Fe on Zr's site in monoclinic ZrO2 (P21/c) (net spin 6 μB at charge +2 and 5 μB at charge +1) was studied in r2SCAN meta-GGA (remark: the spin is unsure; one charge would lose its carrier to a band; the host also self-traps holes; such energies were too low in their lab check), where its vertical photoionization energy (hole release from charge +2) equals 0.62 eV.

An O atom (bonded to 3 Ga; 3.15 Å from the defect) at interstitial H (charge +1; as a hydroxyl; nearest metals Ga at 2.4 Å, Ga at 2.5 Å, Ga at 3.0 Å, Ga at 3.1 Å and Ga at 3.2 Å) in amorphous Ga$_{2}$O$_{3}$ was studied in r2SCAN meta-GGA (remark: not checked against measurements; a learned potential made the glass; without the cell's charged background, about 0.2 eV higher per unit of positive charge; with the core hole its sign may differ), where its initial-state O 1s binding-energy shift (relative to its element's mean in the defect-free film) equals -0.15 eV and its initial-state O 1s binding-energy shift (relative to the same atom without the defect) equals 0.07 eV.

Within DFT (PBEsol), F_i at the ⟨100⟩ edge dislocation in Ta (Im$\bar{3}$m) (b = ⟨100⟩, line direction ⟨011⟩, slip plane (011), defect spacing of 9.3 Å along the line) (remark: the same calculation in r2SCAN missed its lab check) is found to have a binding energy to the dislocation (positive if they attract) of 1.79 eV.

Within PBE0-D3(BJ)//ωB97X-D3(BJ), the product complex of the gas-phase protolysis Rh(Me-amd)(CO)2 + N2H4 → Rh(NH2NH)(CO)2 + HMe-amd (singlet; HMe-amd: N,N'-dimethylacetamidine, Me-amd: N,N'-dimethylacetamidinate) (remark: not checked against measurements) is found to have an enthalpy at 298 K relative to the separated reactants of -26.1 kJ/mol.

An O atom (bonded to 2 In and 2 Zn; 2.77 Å from the defect) at an O vacancy with one H 2.2 Å away (charge -1; as H on metal; the missing O was bonded to 2 In and 1 Zn; the metals nearest to the vacant site are In at 1.6 Å, In at 1.8 Å, Zn at 2.3 Å, In at 3.2 Å and In at 3.3 Å) in amorphous indium-zinc oxide (1:1 In:Zn) was studied in HSE06 on r2SCAN geometries (remark: such values missed their lab check; a learned potential made the glass; the structure isn't a minimum in HSE06; it may ionize in a larger cell; metals trap two of the electrons, and in HSE06 such forms are almost never as stable as charge +1), where its quadrupole coupling C_Q of ¹⁷O equals 2.88 MHz.

the binding of C$_{2}$H$_{6}$O$_{2}$ to aqueous [TaO(OH)$_{4}$(H$_{2}$O)]⁻, giving [Ta(C$_{2}$H$_{4}$O$_{2}$)(OH)$_{4}$]⁻ with release of 2 H$_{2}$O (ligand, in any protonation state: ethylene glycol) was studied in LC-ωPBE-D3(BJ)/SMD//B3LYP-D4 with no outer waters (remark: not checked against measurements, and ωB97M-V/SMD's mean absolute error on binding constants is 9.3 log units), where its log10 of the equilibrium constant at 25 °C equals 5.2.

Within ωB97M-V/SMD//B3LYP-D4, the aqueous oxidation of the Ge-Ge bond of Ge(OGeH3)2(GeH3)-GeH3 (a cluster model of germanium under its native oxide) by H2O2 (3 additional explicit waters, etchant concentration 1 mol L⁻¹, via a stepwise oxidation mechanism, not the lowest route located) (remark: this method missed its lab check; probably too high, as this functional overestimates saddles with a long O-O bond; ωB97M-V's barriers for Ge and SiGe are far above those from measured etch rates) is found to have a Gibbs energy barrier at 25 °C (largest rise from the reactants or any minimum reached first) of 139.6 kJ/mol.

Within r2SCAN with HSE06 band edges, the Cd$_{Ti}$ defect in rhombohedral BaTiO$_{3}$ (chemical potentials referenced to the elemental phases) (remark: not checked against measurements) is found to have a formation energy with Fermi level in mid gap of 7.43 eV and a most stable charge with Fermi level in mid gap of -2 e.

the reaction Ru(Me-amd)2(CO)2* → Ru(Me-amd)2(CO)* + CO* on Ru(0001) precovered with 5.7 NH per nm² (1.59 nm² cell, Me-amd: N,N'-dimethylacetamidinate) was studied in harmonic transition-state theory on RPBE//rev-vdW-DF2 (remark: may be too fast, as any rise to the separated fragments isn't counted; the reactant is unbound in this method, so this means little), where its log10 of the forward rate constant in s⁻¹ (200 °C) equals 10.8, its log10 of the forward rate constant in s⁻¹ (300 °C) equals 11.2 and its log10 of the forward rate constant in s⁻¹ (400 °C) equals 11.6.

Within DD-PBE0 on HSE06 geometries, Mn on Y's site in cubic Y2O3 (Ia-3) (charge +1, spin 3/2, on the Y site with 6 O at a mean 2.28 Å, about S6 symmetry, nucleus: Mn with 6 O at 1.99 to 2.00 Å, part of the defect and with the most spin) (remark: not checked against measurements) is found to have a quadrupole coupling eQVzz/h of ⁵⁵Mn of 9.98 MHz.

Within r2SCAN meta-GGA, the (H$_{i}$ + Mo$_{W}$) complex in tungstenite (WS$_{2}$) (P6$_{3}$/mmc) (2H polytype, at the measured lattice, charge +1, Cs symmetry, local vibrational mode: the highest of 5) is found to have an isotope shift of the harmonic wavenumber (D in place of the defect's H) of -463.0 cm-1 and a harmonic H/D wavenumber ratio (D in place of the defect's H) of 1.411.

An S atom (bonded to H and C, and to Al of the surface) of intact adsorbed EtSH on pristine surface of amorphous Al$_{2}$O$_{3}$ (surface coverage 0.90 nm⁻²) was studied in PBEsol ΔSCF on r2SCAN+rVV10 geometries (remark: not checked against measurements; one small patch, and a learned potential made the glass; at best metastable, as a reacted form is lower), where its core-level S 2p3/2 binding-energy shift (relative to S bonded to H and C in gaseous EtSH) equals 1.08 eV.

Within LAK on r2SCAN geometries, an In atom (neighbours O at 2.14, 2.14, 2.15, 2.15 and 2.19 Å; nearest metal Ga at 3.02 Å; 7.16 Å from the defect) at an O vacancy holding one H (charge 0; as H on metal; the missing O was bonded to 1 In and 2 Ga; nearest metals Ga at 1.8 Å, In at 2.1 Å, Ga at 2.8 Å, In at 3.5 Å and Ga at 3.7 Å) in amorphous In-Ga oxide (In:Ga = 1:1) (remark: a learned potential made the glass; it may ionize in a larger cell; this form is never the stable one in HSE06) is found to have a net s spin on the atom (in its PAW sphere) of 0.003 electrons, a net p spin on the atom (in its PAW sphere) of 0.001 electrons and a net d spin on the atom (in its PAW sphere) of 0.000 electrons.

the gas-phase protolysis ZnCl2 + CH3CH(CH3)OH → Zn(CH3CH(CH3)O)Cl + HCl was studied in collision-limit rate theory on ωB97M-V//ωB97X-D3(BJ) (remark: this method missed its lab check on rates; no saddle was found, and the real rate may be far lower), where its log10 of an upper bound on the rate constant in cm³ molecule⁻¹ s⁻¹ (100 °C, high-pressure limit) equals -22.0, its log10 of an upper bound on the rate constant in cm³ molecule⁻¹ s⁻¹ (200 °C, high-pressure limit) equals -19.4, its log10 of an upper bound on the rate constant in cm³ molecule⁻¹ s⁻¹ (300 °C, high-pressure limit) equals -17.8 and its log10 of an upper bound on the rate constant in cm³ molecule⁻¹ s⁻¹ (400 °C, high-pressure limit) equals -16.6.

Within HSE06-D3(BJ)//r2SCAN+rVV10, the reaction PHC(CH3)3* → PH2* + CH2C(CH3)2(g) (β-hydride elimination; the group's β H atom goes to the P atom that bore the alkyl) at the two atoms of one dimer (Ge-PHC(CH3)3 and Ge-H) on otherwise hydrogen-terminated Ge(001) 2x1 surface (surface cell area 2.56 nm²) (remark: not checked against measurements; a lower path may exist; its electronic state is in doubt) is found to have an activation barrier of 2.76 eV and a reverse barrier (from the adsorbed products) of 1.71 eV.

Within LC-ωPBE-D3(BJ)/SMD//B3LYP-D4, the aqueous cleavage of the Si-N bond of Si(NHSiH3)2(NH2)-NH2 (a cluster model of silicon nitride) by HO2⁻ (keeping its O-O bond) (3 further explicit waters, etchant at 1 mol/L, associative path) (remark: this method missed its lab check; the change with temperature is unreliable; ωB97M-V's Si-N barriers are far below those from measured etch rates) is found to have a log10 of the Eyring rate per bond in s⁻¹ (80 °C, 1 mol/L of etchant) of 5.7.